First-principles data

rigid-ion Morse (force field) gives the BaMgO2(001) surface [Pnma] (12.0 Å film) (remark: doubtful) a surface formation energy of 1.06 J m-2. r²SCAN predicts that KFeGaH6 [C2] has a unit-cell parameter a of 4.297 angstrom, a cell parameter along the b axis of 7.441 angstrom, a density of 3.016 g/cm^3 and an average nearest-neighbor distance of 1.706 angstrom. GGA-PBEsol gives MnMo5Ru2C4N4 [Cm] (middle pair) a DOS near E_F (about ±0.4 eV) of 0.564 states/eV per atom. r²SCAN predicts that Ba2LaO3 [Immm] has a formation energy of -2.92 eV per atom. r2SCAN+D3(BJ) predicts that GaBNP [C2/m] has an average spacing between neighboring layers of 6.031 angstrom. HSE predicts that the Ti2CSb(10-10) surface [P6_3/mmc] (13.9 Å film) (remark: doubtful: it includes the strain energy of another functional's geometry) has a surface formation energy of 2.22 J m-2. WC predicts that a neutral missing Zr atom (site 2 of 2) in Zr4NbN5 [R-3m] (30-atom cell) has a DOS near E_F (about ±0.4 eV) of 0.319 states/eV per atom. GGA-PBEsol predicts that S substituting for O (next to 3 Lu) in La2LuScO6 [P-6m2] (1 in 24) has a ΔE_sub of 3.28 eV. PET-OMat-S (machine-learned potential) gives a neutral missing Cs atom in Cs2LuAgCl6 [Fm-3m] (40-atom cell, from the pure elements) a defect formation energy of 3.79 eV. GGA-PBEsol gives the (010) surface of Cu5P2 [Ibam] (11.1 Å film) a theoretical bandgap of 0.00 eV. r²SCAN predicts that a neutral missing Rh atom in Rh2Pt [I4/mmm] (27-atom cell) has a mean outward displacement of first-shell atoms from the defect site of -0.064 angstrom and a greatest distance moved by any host atom of 0.087 angstrom. r²SCAN predicts that substitutional Ge on the As site (site 1 of 2) in Rb2As2SSe3 [P1] (1 in 8) (remark: doubtful) has a theoretical largest energy gap near the Fermi level of 0.855 eV. HSE gives a neutral interstitial C atom in ZrOsAs [P31m] (27-atom cell) a DOS near E_F (about ±0.4 eV) of 0.259 states/eV per atom. EAM (force field) predicts that FePtAu4 [C2/m] has a G_VRH of 40.13 GPa, an E_VRH of 112.0 GPa, a maximum zone-centre phonon frequency ω_max of the modelled cell of 190.1 1/cm, a ν_VRH of 0.395, a longitudinal wave velocity of the polycrystalline aggregate of 3.547 km s⁻¹ and an aggregate shear-wave velocity V_S of 1.475 km s⁻¹. Stillinger-Weber (force field) predicts that Cd4Zn6Se3STe6 [Cm] has a V/N of 27.7 A^3/atom. HISS gives the GaB2P3(100) surface [Imm2] (8.4 Å film) a theoretical direct band gap of 1.932 eV.